Relaxed structures from a DFT study of the fcc Cu(111) / 7 atomic planes of N-terminated rock-salt TaN(111) / fcc Cu(111) junction

They can include metastable forms and reference structures, such as a clean host or a free molecule. Learned potentials proposed many of the starting structures, and made any amorphous part.

One of the parted halves (Cu65N36Ta27), relaxed in r2SCAN with the first 26 atoms held:
128
Lattice="9.1866 0 0 -4.5933 7.9558 0 0 0 41" pbc="T T F"
Cu 4.858 0.01 4.952
Cu 2.385 0.622 4.952
Cu -0.088 1.234 4.952
Cu 6.625 1.846 4.952
Cu 4.152 2.458 4.952
Cu 1.678 3.07 4.952
Cu -0.795 3.682 4.952
Cu 5.918 4.294 4.952
Cu 3.445 4.906 4.952
Cu 0.972 5.518 4.952
Cu -1.502 6.13 4.952
Cu 5.212 6.742 4.952
Cu 2.738 7.354 4.952
Cu 0.972 0.214 7.006
Cu 7.685 0.826 7.006
Cu 5.212 1.438 7.006
Cu 2.738 2.05 7.006
Cu 0.265 2.662 7.006
Cu 6.978 3.274 7.006
Cu 4.505 3.886 7.006
Cu 2.032 4.498 7.006
Cu -0.442 5.11 7.006
Cu -2.915 5.722 7.006
Cu 3.798 6.334 7.006
Cu 1.325 6.946 7.006
Cu -1.148 7.558 7.006
Cu 6.268 0.406 9.039
Cu 1.313 1.634 9.038
Cu 4.855 5.311 9.04
Cu -0.099 6.533 9.05
Cu 3.799 1.024 9.056
Cu -1.149 2.245 9.055
Cu 5.554 2.865 9.055
Cu 3.083 3.464 9.055
Cu 0.614 4.086 9.05
Cu -1.861 4.692 9.052
Cu 2.378 5.923 9.053
Cu -2.571 7.14 9.056
Cu 4.146 7.755 9.064
Cu 4.873 0.002 11.104
Cu 2.364 0.623 11.079
Cu -0.093 1.224 11.123
Cu 6.617 1.828 11.07
Cu 4.142 2.453 11.116
Cu 1.653 3.042 11.095
Cu -0.792 3.679 11.098
Cu 5.898 4.312 11.103
Cu 3.447 4.905 11.074
Cu 0.954 5.524 11.095
Cu -1.515 6.112 11.1
Cu 5.196 6.731 11.123
Cu 2.729 7.353 11.121
Cu 6.941 3.278 13.064
Cu 2.011 4.453 13.057
Cu -1.138 7.566 13.069
Cu 0.974 0.178 13.205
Cu 7.676 0.843 13.199
Cu 5.208 1.427 13.159
Cu 2.716 2.034 13.164
Cu 0.217 2.659 13.22
Cu 4.49 3.882 13.166
Cu -0.455 5.102 13.19
Cu -2.906 5.736 13.227
Cu 3.75 6.306 13.203
Cu 1.319 6.904 13.223
Ta 7.105 2.536 15.484
Ta 2.485 4.961 15.485
Ta -1.885 7.685 15.49
Ta 4.111 7.72 15.462
N 1.115 0.661 16.173
N 7.14 0.693 16.176
N 4.064 5.899 16.204
N 4.19 0.643 16.317
N 2.559 3.206 16.276
N -0.5 3.306 16.311
N 5.575 3.368 16.283
N -1.996 5.933 16.288
N 1.034 5.946 16.289
Ta 4.109 2.397 17.217
Ta -0.492 5.061 17.305
Ta 0.949 2.329 17.407
Ta 5.561 5.221 17.428
Ta 1.19 7.688 17.441
N 5.656 1.521 18.586
N 1.034 4.15 18.576
N -3.534 6.835 18.633
N -0.389 1.535 18.735
N 2.587 1.618 18.672
N 4.191 4.149 18.679
N -2.024 4.29 18.68
N -0.384 6.788 18.679
N 2.565 6.905 18.74
Ta 7.259 0.827 19.839
Ta 1.195 0.501 19.867
Ta 4.105 0.621 19.938
Ta 5.804 3.184 19.885
Ta 2.578 3.469 19.887
Ta 1.178 5.818 19.925
Ta 4.062 5.972 19.924
Ta -1.975 6.113 19.922
Ta -0.493 3.34 19.972
N 1.113 2.383 21.077
N 4.114 2.478 21.079
N 5.715 5.027 21.067
N 1.105 7.681 21.085
N 4.116 7.778 21.106
N -0.467 5.121 21.153
N 7.132 2.383 21.268
N 2.53 5.042 21.289
N -2.074 7.715 21.284
Ta 2.62 1.529 22.429
Ta -0.474 1.589 22.369
Ta -1.989 4.17 22.428
Ta 4.12 4.258 22.365
Ta 2.584 6.83 22.414
Ta -0.502 6.882 22.369
N 1.076 0.706 23.525
N 4.132 0.676 23.518
N 7.224 0.652 23.512
N -0.462 3.313 23.525
N 2.632 3.3 23.514
N 5.656 3.347 23.527
N -1.977 5.949 23.537
N 1.07 6.012 23.539
N 4.133 5.974 23.508
Ta 1.095 4.215 24.149
Ta 5.688 1.561 24.157
Ta -3.51 6.872 24.159

One of the parted halves (Cu65N36Ta27), relaxed in r2SCAN with the first 26 atoms held:
128
Lattice="9.1866 0 0 -4.5933 7.9558 0 0 0 41" pbc="T T F"
Cu 4.858 0.01 4.952
Cu 2.385 0.622 4.952
Cu -0.088 1.234 4.952
Cu 6.625 1.846 4.952
Cu 4.152 2.458 4.952
Cu 1.678 3.07 4.952
Cu -0.795 3.682 4.952
Cu 5.918 4.294 4.952
Cu 3.445 4.906 4.952
Cu 0.972 5.518 4.952
Cu -1.502 6.13 4.952
Cu 5.212 6.742 4.952
Cu 2.738 7.354 4.952
Cu 0.972 0.214 7.006
Cu 7.685 0.826 7.006
Cu 5.212 1.438 7.006
Cu 2.738 2.05 7.006
Cu 0.265 2.662 7.006
Cu 6.978 3.274 7.006
Cu 4.505 3.886 7.006
Cu 2.032 4.498 7.006
Cu -0.442 5.11 7.006
Cu -2.915 5.722 7.006
Cu 3.798 6.334 7.006
Cu 1.325 6.946 7.006
Cu -1.148 7.558 7.006
Cu 6.269 0.407 9.039
Cu 1.314 1.638 9.038
Cu 0.615 4.086 9.049
Cu 4.858 5.311 9.04
Cu -0.096 6.534 9.048
Cu 3.8 1.025 9.057
Cu -1.148 2.247 9.055
Cu 5.555 2.866 9.057
Cu 3.084 3.465 9.057
Cu -1.859 4.693 9.05
Cu 2.38 5.923 9.054
Cu -2.569 7.142 9.055
Cu 4.147 7.756 9.065
Cu 4.876 0.001 11.104
Cu 2.361 0.629 11.074
Cu -0.093 1.229 11.123
Cu 6.618 1.824 11.073
Cu 4.144 2.453 11.117
Cu 1.653 3.048 11.102
Cu -0.792 3.68 11.098
Cu 5.905 4.312 11.105
Cu 3.456 4.908 11.073
Cu 0.957 5.523 11.093
Cu -1.512 6.114 11.093
Cu 5.203 6.734 11.122
Cu 2.73 7.352 11.121
Cu 6.944 3.264 13.065
Cu 2.031 4.471 13.059
Cu -1.15 7.57 13.056
Cu 0.97 0.185 13.204
Cu 7.681 0.837 13.205
Cu 5.203 1.422 13.161
Cu 2.716 2.042 13.164
Cu 0.22 2.668 13.223
Cu 4.499 3.883 13.161
Cu -0.454 5.104 13.177
Cu -2.898 5.735 13.224
Cu 3.762 6.321 13.198
Cu 1.318 6.904 13.223
Ta 7.139 2.55 15.504
Ta 2.511 4.984 15.507
Ta -1.877 7.728 15.49
Ta 4.124 7.738 15.502
N 4.109 5.906 16.146
N 1.123 0.681 16.172
N 7.142 0.713 16.176
N 4.198 0.688 16.284
N 2.573 3.237 16.289
N -0.464 3.329 16.274
N 5.591 3.37 16.294
N -1.998 5.968 16.266
N 1.054 5.965 16.291
Ta 4.122 2.43 17.217
Ta -0.475 5.072 17.268
Ta 1.002 2.36 17.511
Ta 5.669 5.17 17.483
Ta 1.151 7.722 17.508
N 1.018 4.14 18.626
N -1.995 4.26 18.614
N -0.394 6.834 18.627
N -0.449 1.526 18.677
N 5.609 1.539 18.666
N 2.614 1.598 18.659
N 4.155 4.172 18.697
N -3.603 6.804 18.702
N 2.571 6.881 18.711
Ta 1.165 0.503 19.815
Ta 7.283 0.823 19.81
Ta 5.78 3.252 19.832
Ta 3.923 5.964 19.809
Ta 3.978 0.594 19.864
Ta -0.596 3.342 19.911
Ta 1.105 5.804 19.907
Ta -1.92 6.097 19.852
Ta 2.572 3.422 19.966
N 0.91 2.32 21.06
N 5.68 5.075 21.133
N 4.219 2.448 21.206
N 1.036 7.718 21.213
N 4.137 7.715 21.17
N 7.16 2.369 21.303
N -0.485 5.177 21.253
N 2.718 5.156 21.32
N -1.955 7.722 21.319
Ta 1.167 4.11 22.384
Ta 2.501 1.707 22.454
Ta -1.921 4.178 22.515
Ta -0.37 1.621 22.61
Ta -3.471 6.903 22.607
Ta 5.628 1.561 22.695
Ta 2.588 6.855 22.687
Ta 4.14 4.23 22.751
Ta -0.437 6.864 22.768
N 1.071 0.627 23.52
N 4.134 0.673 23.538
N 7.204 0.674 23.497
N 5.706 3.342 23.515
N -0.451 3.352 23.483
N -2.014 5.934 23.499
N 1.1 5.988 23.543
N 4.174 6.021 23.532
N 2.71 3.352 23.598

One of the parted halves (Cu65), relaxed in r2SCAN with the first 26 atoms held:
65
Lattice="9.1866 0 0 -4.5933 7.9558 0 0 0 41" pbc="T T F"
Cu 8.438 0.251 32.712
Cu 5.965 0.863 32.712
Cu 3.492 1.475 32.712
Cu 1.018 2.087 32.712
Cu -1.455 2.699 32.712
Cu 5.258 3.311 32.712
Cu 2.785 3.923 32.712
Cu 0.312 4.535 32.712
Cu -2.162 5.147 32.712
Cu 4.552 5.759 32.712
Cu 2.078 6.371 32.712
Cu -0.395 6.983 32.712
Cu -2.868 7.595 32.712
Cu 4.552 0.455 34.765
Cu 2.078 1.067 34.765
Cu -0.395 1.679 34.765
Cu 6.318 2.291 34.765
Cu 3.845 2.903 34.765
Cu 1.372 3.515 34.765
Cu -1.102 4.127 34.765
Cu 5.612 4.739 34.765
Cu 3.138 5.351 34.765
Cu 0.665 5.963 34.765
Cu -1.808 6.575 34.765
Cu 4.905 7.187 34.765
Cu 2.432 7.799 34.765
Cu 8.432 0.252 26.589
Cu 5.961 0.864 26.586
Cu 3.487 1.476 26.591
Cu 1.014 2.088 26.59
Cu -1.459 2.7 26.587
Cu 5.255 3.312 26.588
Cu 2.78 3.924 26.59
Cu 0.309 4.535 26.592
Cu -2.165 5.148 26.59
Cu 4.547 5.76 26.59
Cu 2.075 6.372 26.59
Cu -0.4 6.983 26.593
Cu -2.873 7.595 26.591
Cu 4.549 0.456 28.618
Cu 2.076 1.068 28.62
Cu -0.4 1.68 28.618
Cu 6.314 2.292 28.616
Cu 3.841 2.905 28.619
Cu 1.369 3.515 28.621
Cu -1.104 4.129 28.618
Cu 5.609 4.739 28.618
Cu 3.137 5.353 28.619
Cu 0.663 5.963 28.62
Cu -1.813 6.577 28.619
Cu 4.9 7.187 28.619
Cu 2.427 7.801 28.618
Cu 3.136 0.049 30.667
Cu 0.662 0.66 30.665
Cu 7.374 1.273 30.665
Cu 4.902 1.885 30.665
Cu 2.429 2.496 30.668
Cu -0.045 3.108 30.666
Cu 6.669 3.719 30.665
Cu 4.197 4.333 30.667
Cu 1.722 4.945 30.666
Cu -0.753 5.557 30.666
Cu -3.225 6.169 30.667
Cu 3.488 6.781 30.666
Cu 1.015 7.392 30.666
